Simulation summary

Task: estimate the GLLB-SC result for CdBe5Se6 (P3m1, trigonal).
Answer: effective mass of electrons 0.42 m_e

Q: What does SevenNet-0 (machine-learned potential) give for monoclinic zirconium oxide (uniaxially strained by -1% along [001])?
A: The elastic strain energy is 0.616 meV atom⁻¹ and the applied uniaxial stress (σ > 0 for tension) is -1.596 GPa.

Q: What does PBEsol give for LaLuAl2O6 (P4/mmm, tetragonal)?
A: The effective mass of electrons is 0.49 m_e.

Task: estimate the PBEsol result for SnSiC2 (P63mc) (-0.8% biaxial strain in the (0001) plane).
Answer: theoretical energy gap 0.97 eV

Task: estimate the PET-OMAD-S+D3(BJ) (machine-learned potential) result for YInGa2N4 (R3m, rhombohedral).
Answer: ΔEf -0.54 eV atom⁻¹

Q: What does PBEsol give for cubic perovskite strontium titanium oxide (uniaxially strained by +0.5% along [111]) (remark: doubtful)?
A: The lowest optical-branch frequency at the BZ center (negative for an imaginary mode) is -92.93 1/cm.

Task: estimate the PBEsol result for Y4AlN5 (R-3m, rhombohedral) (remark: doubtful: the gap is so narrow that the bands may be inverted).
Answer: directionally averaged hole effective mass (harmonic mean) 0.400 m_e

Q: What does rev-vdW-DF2 give for zirconium(IV) sulfide (P63mc, hexagonal)?
A: The volume is 22.7 Å³ per atom.

Q: What does PBEsol give for rhombohedral dichromium trisulfide (R-3, rhombohedral)?
A: The magnetization M is 0.00 μB/atom.

Q: What does PBEsol give for HfZr3O8 (C2/m)?
A: The volume is 10.8 Å³ per atom.

Task: estimate the GFN1-xTB (tight binding) result for WMo2S6 (Cm, monoclinic) (uniaxially strained by -0.75% along [010]).
Answer: volume 17.2 Å³ per atom

Task: estimate the PET-MAD-S 1.6 (machine-learned potential) result for Li2Bi2Se3S (Imm2, orthorhombic).
Answer: volume 23.8 Å³ per atom